Formula, Space group, Case, Theory, Remark, Result, lab value
YSc3Al4N8, "Cm, monoclinic", -, DFT-LDA, -, calculated largest gap near EF 0.839 eV; calculated HOMO-LUMO gap 0.839 eV, -
SnI2, C2/m, "Se substituting for I (site 2 of 3), 1 in 18", optB88-vdW, -, calculated largest gap near EF 1.423 eV; calculated HOMO-LUMO gap 0.000 eV, undoped SnI2 (C2/m): band gap = 2.4 eV
YPo(001) surface, "Fm-3m, cubic", 6.2 Å thick film, PET-MAD-S 1.6 (machine-learned potential), -, surface energy per unit area 0.06 J/m2, -
ordered Hf0.25Zr0.5Ti0.25Te2, "P2/m, monoclinic", "Br-on-Te substitution (Br_Te) (next to 1 Ti and 2 Zr), 1 in every 16 substituted", HSE06+D3(BJ), doubtful: it includes the strain energy of another functional's geometry, substitution energy -0.74 eV, -
LiScTi2O6, "Pmc2_1, orthorhombic", "neutral Ti-on-Sc antisite defect (Ti_Sc), 40-site supercell, all Δμ = 0 relative to the elemental phases", r²SCAN+D3(BJ)-ATM, -, defect formation enthalpy ΔHf 2.24 eV, -
VNi2Ga, "I4/mmm, tetragonal", "W-on-vanadium substitution (W_V), 1 in every 8 substituted", HSE06 hybrid DFT, doubtful: it relaxed to a cell whose proportions differ from the given one's by over 8%, substitution energy 1.11 eV, -
YSi3, I4/mmm, "Sc substituting for Y (17-fold site), 1 in 8", DFT (PBEsol), -, substitution energy 0.42 eV, -
Cu2TiTe3, -, "I-on-Te substitution (I_Te) (next to 3 Cu and 2 Ti) in a sheet, 5.56% I-doped", r²SCAN+SOC, -, "near-Fermi-level density of states (DOS, window half-width ≈ 0.4 eV) 0.384 states/eV per atom", -
ordered Ga0.5Al0.5P0.25As0.75, "Pmm2, orthorhombic", "neutral interstitial H atom (H_i), 32-site supercell, all Δμ = 0 relative to the elemental phases", DFT (PBEsol), -, defect formation enthalpy ΔHf 1.80 eV, -
Mg3Y4Ru2(110) surface, "P2/m, monoclinic", 10.2 Å thick film, r2SCAN meta-GGA, -, "near-Fermi-level density of states (DOS, window half-width ≈ 0.2 eV) 0.731 states/eV per atom", -
Cs2AgFeCl6 double perovskite, -, -, HSE06 hybrid DFT, not the ground state, ΔHf -1.47 eV per atom, -
ordered Ga0.5Al0.5P0.875As0.125, "P1, triclinic", -, N12-SX, -, calculated largest gap near EF 2.293 eV; calculated HOMO-LUMO gap 2.293 eV, -
YSc4Al2N7, "C2/m, monoclinic", "neutral Y-on-Sc antisite defect (Y_Sc) (site 1 of 2), supercell size: 42 atoms", HSE06 hybrid DFT, -, calculated largest gap near EF 1.493 eV; calculated HOMO-LUMO gap 1.493 eV, -
La2Ti2O7, "C2/m, monoclinic", "neutral vacancy on the Ti sublattice (V_Ti), supercell size: 33 atoms", HSE06 hybrid DFT, -, calculated largest gap near EF 3.642 eV; calculated HOMO-LUMO gap 3.642 eV, "undoped La2Ti2O7 (monoclinic perovskite, P21): band gap = 3.8 eV"
Fr2NaFeCl6(110) surface, "Fm-3m, cubic", 7.3 Å thick film, HSE06 hybrid DFT, -, ionization energy 7.50 eV, -
LaCe3Pt16In4, P-43m, -, HSE06 hybrid DFT, doubtful: it includes the strain energy of another functional's geometry, excess enthalpy over a mechanical mixture of F-43m CePt4In and F-43m LaPt4In 3.023 meV/atom, -